Calculated properties

LAK predicts that Ba3Mg3AsN2H3 (space group #146) has a heat of formation of -0.6 eV/atom. PET-MAD-S 1.6 (machine-learned potential) predicts that SrLaPdIn (space group #216) has a heat of formation of -0.6 eV/atom.